Computed values

We ran SevenNet-l3i5 (machine-learned potential) on ZnGePSb [I212121] (remark: without LO-TO splitting) and found that its highest optical phonon frequency at Γ is 301 cm^-1.
When CuAu-ordered AlGaN₂ [P4̄m2] is calculated with PBE, the average electron effective mass is 0.24 m0.
We ran PBEsol on Mn₃NNi [P4/mmm] (uniaxial [110] strain of +1%, laterally clamped) and found that its mean nearest-neighbor separation is 2.008 angstrom, its shortest N–neighbor distance in the first coordination shell is 1.855 angstrom and its longest N bond length in the first coordination shell is 1.864 angstrom.
We ran PBE+D3(BJ) on Ga₃InS₄ [P3m1] and found that its average electron effective mass is 0.18 m0.